Compound; Case; Method; Remark; Result
polar orthorhombic (Pca21) Hf0.25Zr0.75O2 with Si on 6.25% of the cation sites; stress-free, one quasi-random Zr23Hf7Si2O64 cell; HSE06; "not checked against measurements; the polar phase is strongly distorted; a more distorted form of the stress-free polar phase is lower"; "cell length a 5.313 Å; b 5.017 Å; lattice parameter c 5.053 Å"
layered hexagonal (held flat) AlN with Mg on 16.7% of the cation sites and Si on 16.7% of the cation sites; clamped to the wurtzite phase's (0001) plane at -3% biaxial strain, one quasi-random Al32Mg8Si8N48 cell; PBEsol; not checked against measurements; "cell length a 3.032 Å; lattice parameter c 4.829 Å"